DFT results

We ran GW (G0W0 from HSE06) on cubic antiperovskite AuK3O (start: HSE06) and found that its theoretical bandgap is 2.2 eV.
When ordered Cs0.5K0.5Cl (I4_1/amd) is calculated with r²SCAN+rVV10, the crystallographic density Dx is 2.77 g/cc and the atomisation energy per atom is 3.35 eV/atom.
We ran DFT (r2SCAN) on CrV2H6 (Immm) and found that its crystallographic density Dx is 4.46 g/cc, its energy above the convex hull of competing phases is -6 meV/atom, its atomisation energy per atom is 3.19 eV/atom and its N(EF) is 0.23 per eV per atom.
We ran r²SCAN+U on Mo2O5 (C2/c) and found that its crystallographic density Dx is 5.55 g/cc.
When BaTl2GeTe4 (I-42m) is calculated with r²SCAN+rVV10, the shear modulus G is 5 GPa and the modulus of elasticity is 14 GPa.
When CsZnAlF6 (Imma) is calculated with DFT-PBE, the crystallographic density Dx is 4.12 g/cc, the energy above the convex hull of competing phases is -36 meV/atom and the atomisation energy per atom is 4.38 eV/atom.
We ran r²SCAN+rVV10 on Cs2TiI4Br2 (I4/mmm) and found that its V/N is 39 Å^3/atom.
When Ba2O(O2) (P4/mmm) is calculated with hybrid DFT (HSE06), the theoretical bandgap is 2.4 eV.
We ran DFT (r2SCAN) on Hg2PtSr5 (Fmmm) and found that its E_form is -0.6 eV/atom.
We ran r²SCAN+rVV10 on K2Pd3S6 (C2/m) and found that its magnetic moment is 0.0 μB/atom.
We ran DFT (r2SCAN) on Cs2RuH6Te (Cm) and found that its crystallographic density Dx is 3.69 g/cc, its energy above the convex hull of competing phases is 132 meV/atom and its atomisation energy per atom is 2.63 eV/atom.
When Fe5La2Ge2 (R-3m) is calculated with DFT (r2SCAN), the V/N is 17 Å^3/atom.
When Cu2O6S (C2/c) is calculated with DFT (r2SCAN), the maximum atomic magnetic moment μ_max is 0.69 μB, the saturation magnetic polarisation Js is 0.20 T, the absolute DOS spin polarization at EF is 94 % and the energy change from FM to the most stable non-FM ordering is 8.2 meV per magnetic atom.
When TcKBr5 (C2/m) is calculated with hybrid DFT (HSE06), the HSE06 band gap is 0.15 eV.
When VOF (Pna2_1) is calculated with DFT (r2SCAN), the V/N is 11 Å^3/atom.
We ran hybrid DFT (HSE06) on CeLi2F6 (P-31m) and found that its theoretical smallest direct band-gap energy Eg,dir is 5.13 eV.